First-principles data

Crystal & Symmetry & Case & Method & Remark & Result \\
\hline
GaN & - & complex of a substitutional Zn impurity at the Ga site and a substitutional Li impurity at the Ga site (Zn(Ga)–Li(Ga)), net spin 2 μB at charge +1 and 1 μB at charge 0 & r2SCAN meta-GGA & the spin is unsure & mass-weighted displacement ΔQ between the charge states (+1/0) 1.92 amu^½ Å; largest displacement of an atom between the charge states (+1/0) 0.11 Å \\
GaP & - & H interstitial (H(i)), net spin 0 μB at charge +1 and 1 μB at charge 0, in a metastable form at charge +1 & HISS & one charge is never the lowest (negative U) & mass-weighted displacement ΔQ between the charge states (+1/0) 3.73 amu^½ Å; largest displacement of an atom between the charge states (+1/0) 0.42 Å \\
monoclinic HfO2 & P21/c & W on Hf's site next to a vacancy of O, on the O site with 3 Hf neighbours at a mean 2.08 Å, net spin 2 μB at charge +2 and 1 μB at charge +1, in a metastable form at charge +2 and +1 & r2SCAN meta-GGA & - & mass-weighted displacement ΔQ between the charge states (+2/+1) 3.48 amu^½ Å; largest displacement of an atom between the charge states (+2/+1) 0.15 Å \\
HfZrO4 & Pc, no. 7 & Hf vacancy (V(Hf)), net spin 0 μB at charge 0 and 1 μB at charge -1 & r2SCAN meta-GGA & the same atoms are lower as another defect & mass-weighted displacement ΔQ between the charge states (0/-1) 6.14 amu^½ Å; largest displacement of an atom between the charge states (0/-1) 1.04 Å \\
Ge & - & complex of a substitutional Sn dopant and a substitutional S dopant (Sn(Ge)–S(Ge)), net spin 0 μB at charge +2 and 1 μB at charge +1 & r2SCAN meta-GGA & depends on the cell's size & mass-weighted displacement ΔQ between the charge states (+2/+1) 1.03 amu^½ Å; largest displacement of an atom between the charge states (+2/+1) 0.04 Å \\
AlN & - & complex of a N vacancy and a substitutional B impurity at the Al site (V(N)–B(Al)), net spin 1 μB at charge +2 and 0 μB at charge +1 & HISS & - & mass-weighted displacement ΔQ between the charge states (+2/+1) 2.47 amu^½ Å; largest displacement of an atom between the charge states (+2/+1) 0.36 Å \\
rutile SnO$_2$ & P4$_2$/mnm & substitutional Re impurity at the Sn site, net magnetization 1 μB (q = +2), 2 μB (q = +1) & r2SCAN meta-GGA & - & mass-weighted displacement ΔQ between the charge states (+2/+1) 1.27 amu^½ Å; largest displacement of an atom between the charge states (+2/+1) 0.07 Å \\
4H-SiC & - & complex of a Si vacancy and a substitutional B impurity at the C site (V(Si)–B(C)), on the hexagonal site of C and the hexagonal site of Si, net spin 0 μB at charge +1 and 1 μB at charge 0 & DD-r2SCAN & one charge is never the lowest (negative U); the same atoms are lower as another defect; the spin is unsure; it has rearranged away from the named sites & mass-weighted displacement ΔQ between the charge states (+1/0) 1.65 amu^½ Å; largest displacement of an atom between the charge states (+1/0) 0.19 Å \\